Calculated properties

Cl-covered Si(111), reaction AsH3(g) + Cl* → AsH2* + HCl(g) (exchange with a surface group; the two bonds swap partners) at a surface Si atom, 1.15 nm² cell by transition-state theory on HSE06-D3(BJ)//r2SCAN+rVV10 with a CCSD(T) cluster correction (remark: not checked against measurements) => log10 of the gas-surface reaction rate per available site (s⁻¹) at a reactant partial pressure of 1 Torr and 400 °C -16.8, log10 of the gas-surface reaction rate per available site (s⁻¹) at a reactant partial pressure of 1 Torr and 600 °C -12.4, log10 of the gas-surface reaction rate per available site (s⁻¹) at a reactant partial pressure of 1 Torr and 800 °C -9.6, log10 of the gas-surface reaction rate per available site (s⁻¹) at a reactant partial pressure of 1 Torr and 1000 °C -7.7
α-cristobalite SiO2(101) with 4.9 Si-CH3 per nm², etch step (*O)3Si(CH3) + H2O(g) → (*O)2Si(CH3)(OH) + *OH (H2O breaking the Si-O back bond), 1.63 nm² cell by transition-state theory on rev-vdW-DF2//r2SCAN+rVV10 (remark: r2SCAN+rVV10 missed its lab check on barriers; a lower path may exist) => log10 of the forward rate per vacant site (s⁻¹) from the gas at a reactant partial pressure of 1 Torr and 25 °C -22.1, log10 of the forward rate per vacant site (s⁻¹) from the gas at a reactant partial pressure of 1 Torr and 250 °C -11.9, log10 of the forward rate per vacant site (s⁻¹) from the gas at a reactant partial pressure of 1 Torr and 600 °C -6.4, log₁₀ of the surface reaction rate constant k (s⁻¹) from the adsorbed state at 25 °C -16.6, log₁₀ of the surface reaction rate constant k (s⁻¹) from the adsorbed state at 250 °C -4.6, log₁₀ of the surface reaction rate constant k (s⁻¹) from the adsorbed state at 600 °C 1.8
β-Si<sub>3</sub>N<sub>4</sub>(0001) surface with 6.0 NH<sub>2</sub> groups and 6.0 NH groups per nm², etch step (*N)2(*NH)Si(OH) + H2O(g) → (*N)2Si(OH)2···*NH2 (H2O adding across the Si-N back bond (to *NH)), 1.50 nm² cell by transition-state theory on r2SCAN+rVV10 (remark: this method missed its lab check on barriers) => log10 of the forward rate per vacant site (s⁻¹) from the gas at a reactant partial pressure of 1 Torr and 25 °C -22.7, log10 of the forward rate per vacant site (s⁻¹) from the gas at a reactant partial pressure of 1 Torr and 250 °C -12.1, log10 of the forward rate per vacant site (s⁻¹) from the gas at a reactant partial pressure of 1 Torr and 600 °C -6.4, log₁₀ of the surface reaction rate constant k (s⁻¹) from the adsorbed state at 25 °C -21.2, log₁₀ of the surface reaction rate constant k (s⁻¹) from the adsorbed state at 250 °C -7.1, log₁₀ of the surface reaction rate constant k (s⁻¹) from the adsorbed state at 600 °C 0.3
otherwise H-covered Si(001)-2×1, reaction SiH3CH3(g) → SiH3* + CH3* (dissociative adsorption; SiH3 goes to the Ge atom and CH3 to the Si atom) at the two atoms of one dimer (bare Si and bare Ge), 2.36 nm² cell by transition-state theory on RPBE//r2SCAN+rVV10 (remark: r2SCAN+rVV10 missed its lab check on barriers) => log10 of the rate in s⁻¹ per unoccupied site for gas-phase reactant at 1 Torr crossing the barrier at 400 °C -10.7, log10 of the rate in s⁻¹ per unoccupied site for gas-phase reactant at 1 Torr crossing the barrier at 600 °C -7.9, log10 of the rate in s⁻¹ per unoccupied site for gas-phase reactant at 1 Torr crossing the barrier at 800 °C -6.0, log10 of the rate in s⁻¹ per unoccupied site for gas-phase reactant at 1 Torr crossing the barrier at 1000 °C -4.7